Simulation summary

HSE06@PBE predicts that scheelite ZrGeO4 (+1.2% (110) biaxial strain) has a calculated Eg of 5.87 eV.
DFT-PBEsol predicts that matlockite-type BaFCl [P4/nmm] (on the lattice of BaFBr) has a static k value of 12.3.
PBE+D3(BJ) gives AgAu3O8 [Amm2] (keeping the AgCu3O8 lattice) a density of states N(E) averaged over approximately EF ± 0.4 eV of 0.488 states/eV per atom.
DFT (LDA) gives RuPt2NiSi4 [Pm] a volume per atom of 13.6 Å3/atom.